First-principles data

Q: What does rMS-RPBEl give for BiK$_2$CsF$_6$ (R3) (remark: doubtful)?
A: The harmonic mean of the directional hole effective masses is 5.048 mₑ.

Task: estimate the rSCAN result for PbBaTe$_2$ (R$\bar{3}$m).
Answer: harmonic mean of the directional hole effective masses 0.413 mₑ

Task: estimate the r2SCAN meta-GGA result for Cs$_4$H$_3$F (I4/mmm).
Answer: harmonic mean of the directional hole effective masses 0.715 mₑ

Q: What does DFT (PBEsol) give for BeBaSbH (P3m1)?
A: The harmonic mean of the directional hole effective masses is 0.697 mₑ, the Hill shear modulus is 39.22 GPa, the Young's modulus E in the Hill approximation is 93.59 GPa, the elastic stiffness constant C$_{11}$ is 115.8 GPa and the elastic stiffness constant C$_{12}$ is 20.77 GPa.

Task: estimate the DFT (PBEsol) result for B$_7$NAs$_6$ (R3).
Answer: harmonic mean of the directional hole effective masses 0.376 mₑ, Hill shear modulus 141.6 GPa, Young's modulus E in the Hill approximation 326.6 GPa, elastic stiffness constant C$_{11}$ 356.7 GPa and elastic stiffness constant C$_{12}$ 62.59 GPa

Q: What does r2SCAN+D4 give for BiAuF$_4$ (I4$_1$/amd)?
A: The harmonic mean of the directional hole effective masses is 5.976 mₑ.

Q: What does SCAN give for Zn$_5$CdS$_4$Te$_2$ (P3m1)?
A: The harmonic mean of the directional hole effective masses is 0.296 mₑ.

Task: estimate the r2SCAN meta-GGA result for Cd$_2$Ag$_2$Ba$_2$S$_5$ (C2/m).
Answer: harmonic mean of the directional hole effective masses 0.530 mₑ and Γ-point frequency of the computational cell's topmost phonon branch 305.5 cm^-1